DFT results

Formula	Case	Method	Remark	Isotropic hyperfine parameter a(¹¹¹Cd) [MHz]	¹¹¹Cd dipolar hyperfine constant A_dip (A∥ = A_iso + 2A_dip) [MHz]
In1 P1	substitutional cadmium on the indium site complexed with substitutional cadmium on the indium site, charge -1, spin 1/2, about C2v symmetry, nucleus: Cd with 4 P at 2.54 to 2.60 Å, part of the defect, 2.6 Å from the atom with the most spin, mean of 2 alike	r²SCAN on HSE06 geometries	probably depends on the cell's size; the isotropic part lacks core polarization	97.2	-15.6